Calculated properties

When the (100) surface of orthorhombic Nb₃W₃Mo₂ (Immm, orthorhombic) (9.0 Å film) is calculated with optB88-vdW, the density of states within about 0.2 eV of the Fermi level is 0.761 states/eV per atom.
When the (100) surface of tetragonal UIr₂Si₂ (P4/nmm, tetragonal) (8.1 Å film) is calculated with PBEsol+SOC (remark: not the ground state), the density of states within about 0.2 eV of the Fermi level is 1.419 states/eV per atom, the largest spin moment on one atom is 1.379 μB and the largest orbital moment on one atom, in size is 2.128 μB.
When tetragonal YSc₄Pd₅ (P4/mmm, tetragonal) is calculated with r²SCAN, the density of states within about 0.2 eV of the Fermi level is 0.540 states/eV per atom.
We ran HSE06 on the (001) surface of orthorhombic CrIr₂ (Cmcm, orthorhombic) (8.5 Å film) and found that its density of states within about 0.2 eV of the Fermi level is 0.785 states/eV per atom.
We ran r2SCAN+D3(BJ) on tetragonal MgHf₄In₅ (P4/mmm, tetragonal) and found that its density of states within about 0.2 eV of the Fermi level is 0.460 states/eV per atom.
We ran BEEF-vdW on monoclinic Ag₇In₃ (C2/m, monoclinic) and found that its density of states within about 0.2 eV of the Fermi level is 0.279 states/eV per atom.
When the (11-20) surface of VHfNbC3 (P3m1) (4.7 Å film) is calculated with HSE12s, the density of states within about 0.2 eV of the Fermi level is 0.250 states/eV per atom.
We ran HSE06 on the (001) surface of tetragonal Co₂Cu₂Al (I4/mmm, tetragonal) (14.2 Å film) and found that its density of states within about 0.2 eV of the Fermi level is 0.246 states/eV per atom, its spin polarisation near the Fermi level is -1.99 % and its largest spin moment on one atom is 1.685 μB.